Computed values

With DFT-PBEsol, we obtain for In2PAs in P-4m2 (under biaxial strain of +1% in the (001) plane) a ΔE vs. the undeformed cell of 1.113 meV per atom and a mean in-plane stress (negative in compression) of 0.769 GPa. Calculations on Mg2ZnO3 in P-3m1 with AM05+U yield a softest optical mode frequency at q = 0 (negative if unstable) of 143.7 1/cm, an average high-frequency dielectric constant of 3.572, a directionally averaged long-wavelength refractive index of 1.890 and an optical birefringence (extraordinary minus ordinary) of -0.019. Calculations on 1T-chromium disulfide with DFT-HSE06 yield a maximum local spin moment of 2.703 μB. Calculations on NbSiC2 in P3m1 with PET-OMat-S (machine-learned potential) yield a softest optical mode frequency at q = 0 (negative if unstable) of 29.83 1/cm.